Simulation summary

a free-standing (101) film of 6 cation layers cut from tetragonal (P42/nmc) ZrO2, indexed on a 3.6 × 3.6 × 5.2 Å cell, bare, doped with 1 Mg for Zr and 1 O vacancy per 45 Å² cell, dopants in the outermost cation layer
functional: one-shot HSE06 on r2SCAN+rVV10 orbitals and geometries
remark: the same calculation in r2SCAN+rVV10 missed its lab check; the doped film is only metastable with the dopants in the middle; includes a rearrangement of a face with the dopants in the middle
E_seg (vs. film center, < 0 favorable): -1.045 eV per Mg